Simulation summary

When an O atom (neighbours Ga at 1.81 Å (which has 4 O), Ga at 1.92 Å (4 O), Ga at 1.94 Å (5 O); H at 2.26 Å; 2.26 Å from the defect) at an O vacancy holding one H (charge -1; as H on metal; the missing O was bonded to 3 Ga; nearest metals Ga at 1.3 Å, Ga at 1.8 Å, Ga at 2.5 Å, Ga at 3.0 Å and Ga at 3.1 Å) in amorphous Ga2O3 is calculated with DFT-r2SCAN (remark: not checked against measurements; a learned potential made the glass; metals trap two of the electrons, and in HSE06 such forms are almost never as stable as charge +1; without the cell's charged background, about 0.2 eV higher per unit of positive charge; with the core hole its sign may differ), the initial-state O 1s core-level shift (CLS) from the mean O binding energy in the defect-free film is -0.42 eV and the initial-state O 1s core-level binding energy shift relative to the same atom in the defect-free structure is -0.68 eV. We ran RPBE//r2SCAN+rVV10 on the etch step (*N)2(*NH)Si(NH2) + SF4(g) → (*N)2(*NH)SiF + SF3(NH2)(g) (SF4 replacing NH2) on β-Si₃N₄(0001) with a NH₂ coverage of 6.0 nm⁻² and a NH coverage of 6.0 nm⁻² (1.50 nm^2 surface supercell) (remark: not checked against measurements) and found that its reactant adsorption energy before reaction (negative means binding) is -0.08 eV, its E_rxn, isolated reactants to isolated products is -1.56 eV, its reaction energy to the adsorbed products, referenced to the separated reactants, excluding desorption is -1.61 eV and its energy change on desorption of the gaseous product is 0.05 eV. We ran rev-vdW-DF2 on CNH* → CN* + H* on the Mo/N-terminated β-Mo₂N(001) surface (remark: not checked against measurements; the program warned about an electronic state) and found that its reaction energy with each species adsorbed separately is -0.26 eV. When substitutional Cl at the O site in amorphous InGaZnO₄ (on O site, pre-defect bond distances to Ga/Zn/Zn = 1.83/1.93/1.96 Å) is calculated with DFT-r2SCAN (remark: a learned potential made the glass; not checked against measurements; one site in one model; in a larger cell the conduction band may take its electrons; includes a lasting rearrangement of the glass), the (+/−) thermodynamic transition level below the conduction band edge is -1.26 eV. We ran scalar-relativistic CCSD(T) on a pair of neutral Ne and Y atoms in vacuum (lowest state found, referenced to the free atoms) (remark: not checked against measurements) and found that its two-body interaction energy at 0.7 Å separation is 273.7 eV, its two-body interaction energy at 0.8 Å separation is 164.3 eV, its two-body interaction energy at 1.1 Å separation is 46.09 eV, its two-body interaction energy at 1.2 Å separation is 31.35 eV, its two-body interaction energy at 1.3 Å separation is 21.18 eV and its two-body interaction energy at 1.4 Å separation is 14.15 eV. When a parallel H-MoTe₂ bilayer switching from AbA BcB to AbA CaC stacking by interlayer sliding (under a normal load of 4 GPa, stacking sequence read from the bottom, uppercase = anion) is calculated with optB86b-vdW (remark: not checked against measurements; sensitive to the choice of valence shells), the shear domain wall energy γ_DW from the Frenkel-Kontorova model is 1.483 eV/nm, the γ_DW (tensile, Frenkel-Kontorova) is 2.375 eV/nm and the tensile domain-wall width w from the Frenkel-Kontorova (FK) model is 3.21 nm. We ran optB88-vdW//r2SCAN+rVV10 on the reaction O-H* + CoCp(CO)2 → O-Co(CO)2* + CpH (CoCp(CO)2 = dicarbonyl(cyclopentadienyl)cobalt) on amorphous Al2O3 with 7.2 OH per nm² (1.11 nm² cell) (remark: r2SCAN+rVV10 missed its lab check on barriers; one patch of a glass that a learned potential made; the slab has a lower form) and found that its TS energy relative to separated reactants is 0.34 eV. When Ru_4 on clean GaN(10-10) (unreacted adsorbed state) is calculated with rev-vdW-DF2 (remark: the same calculation in r2SCAN+rVV10 missed its lab check; a larger cell may hold a lower, longer shape), the energy of the heaped or upright form less the flat-lying form is 1.10 eV. We ran r2SCAN+rVV10 on the reaction Si-O + H2 → Si-H + H-O of one molecule with one Si-O bond in SiO₂ glass (attack on Si bonded to 4 O, cleaving one 1.64 Å bond to O that bridges 2 Si at 157°, site chosen for low product energy) (remark: this method missed its lab check on reaction energies; a learned potential made the glass) and found that its energy of reaction from the separated gas molecule and glass, negative when energetically favored is 0.27 eV. We ran DFT-HSE06 on substitutional Re (ReGe) in Ge-I (remark: an unsure finite-size correction; spin-orbit coupling matters here, and is left out; less sure for a partly filled d or f shell; this method missed its lab check) and found that its (0/−) thermodynamic transition level above the valence band edge is 0.10 eV and its (0/−) thermodynamic transition level below the conduction band edge is 0.66 eV. When an isolated pair of neutral O and P atoms (lowest electronic state found, relative to the separate atoms) is calculated with scalar-relativistic ωB97M-V (remark: not checked against measurements), the two-body interaction energy at 0.8 Å separation is 67.95 eV, the two-body interaction energy at 0.9 Å separation is 34.10 eV, the two-body interaction energy at 1 Å separation is 14.58 eV, the two-body interaction energy at 1.1 Å separation is 3.667 eV, the two-body interaction energy at 1.2 Å separation is -2.167 eV and the two-body interaction energy at 1.3 Å separation is -5.032 eV. We ran r2SCAN with a full core hole on an O atom (neighbours Zn at 1.93 Å (which has 4 O), Zn at 1.94 Å (4 O), Zn at 1.97 Å (4 O), Zn at 1.97 Å (4 O); 2.82 Å from the defect) at an O vacancy (charge 0; the missing O was bonded to 1 In and 3 Zn; nearest metals Zn at 1.7 Å, In at 1.9 Å, Zn at 2.1 Å, Zn at 2.4 Å and Zn at 3.2 Å) in amorphous indium zinc oxide with an atomic In:Zn ratio of 1:3 (1 eV broadening, energies calibrated against the measured ZnO peak) (remark: not checked against measurements; a learned potential made the glass; it may ionize in a larger cell) and found that its O K-edge absorption intensity at the top of peak 1 of 3 (as a cross section) is 1.14 Mb, its σ_abs at O K-edge peak 2 of 3 is 0.95 Mb and its maximum cross-section of the 3rd of 3 peaks in the O K-edge absorption spectrum is 0.50 Mb.